First-principles data

According to HSE06, the (110) surface of zinc-blende InSb [F-43m] (4.7 Å film) has an ionisation energy of 5.19 eV. In the lab, it shows an ionisation energy of 4.84 eV (single crystal, (110) face, 1x1 surface).

At the r²SCAN+SOC level, the Mg3Zn2HgO6(100) surface [C2] (4.9 Å film) shows an ionisation energy of 5.96 eV.

According to PBE, an atomically thin sheet of ordered In0.5Ga0.5Se0.625S0.375 (remark: doubtful) has an ionisation energy of 6.01 eV.

At the WC level, the wurtzite BP(10-10) surface (8.3 Å film) shows an ionisation energy of 4.96 eV.